Simulation summary

At the GW (G0W0 from PBE) level, K3Sb (P63/mmc) (remark: doubtful: differences from other cells or methods may come from unequal k-meshes, smearings or other settings) shows a theoretical band gap of 0.83 eV. As measured, it has a band gap of 1.1 eV (hexagonal, n-type photocathode).

According to r2SCAN, tetragonal NbRuRhGa (No. 99) has a cell volume per atom of 14.7 Å3/atom.

At the PBEsol level, tetragonal ordered Ga0.75Al0.25As (No. 115) shows a theoretical band gap of 0.74 eV. When Ga0.75Al0.25As (alloy, F-43m) is measured, the band gap is 1.81 eV (film, 300 K, direct, reflectivity).

At the PET-OMAD-S (machine-learned potential) level, monoclinic NbSb2 (No. 12) shows a compression modulus of 100 GPa.